DFT results

tantalum arsenide [I4_1md], Cd substituting for Ta, 25% Cd by mBEEF -> calculated energy gap between occupied and unoccupied states 0.000 eV
AuIn [P6_3/mmc] by optB88-vdW -> density of states N(E) averaged over approximately E_F ± 0.4 eV 0.408 states/eV per atom
Hf3Te2 [I4/mmm] by N12 -> density of states N(E) averaged over approximately E_F ± 0.4 eV 0.576 states/eV per atom
barium monosilicide(010) surface [Pnma], 10.2 Å film by PBEsol -> calculated bandgap energy 0.00 eV